DFT results

TmNiSb [F-43m], (110) surface, 6.6 Å film
functional: GGA-PBEsol
average nearest-neighbour interatomic distance: 2.610 Å
film thickness measured between the outermost atomic centers: 4.612 Å
shortest nearest-neighbor distance: 2.560 Å

ZnCd$_5$S$_3$Se$_3$ [Cm, #8], neutral Cd-site vacancy (site 4 of 5), 24-atom supercell, elemental reference states
functional: DFT-LDA
remark: doubtful: it includes the strain energy of another functional's geometry
ΔE$_f$: 4.0 eV

Sn2Ge3C [Imm2], (100) surface, 9.7 Å film
functional: r²SCAN
average nearest-neighbour interatomic distance: 2.193 Å
film thickness measured between the outermost atomic centers: 8.827 Å
shortest nearest-neighbor distance: 1.871 Å

Ga$_5$Ba$_6$N [R$\bar{3}$c, #167]
functional: r²SCAN+D3(BJ)+SOC
density of states within about 0.4 eV of the Fermi energy: 0.448 states/eV per atom